Computed values

Pt$_{2}$Co$_{2}$GeSi$_{3}$ in Pm, ε$_{biax}$ = +1.2% in the (001) plane by PBEsol → longest Co–neighbour distance in the first coordination sphere 2.929 Å, ε$_{⊥}$ (normal to the (001) plane) -1.130 %
Co$_{4}$HfZrSi$_{4}$ in Cmmm, ε$_{biax}$ = +3% in the (001) plane by PBEsol → longest Co–neighbour distance in the first coordination sphere 2.248 Å, ε$_{⊥}$ (normal to the (001) plane) -1.571 %
CoNiAl2 in Pm, -0.8% biaxial strain in the (001) plane by PBEsol → longest Co–neighbour distance in the first coordination sphere 3.033 Å, ε$_{⊥}$ (normal to the (001) plane) 0.439 %
Co$_{3}$NiSi$_{4}$ in P2$_{1}$, ε$_{biax}$ = +3% in the (100) plane by PBE → longest Co–neighbour distance in the first coordination sphere 2.844 Å, ε$_{⊥}$ (normal to the (100) plane) -2.295 %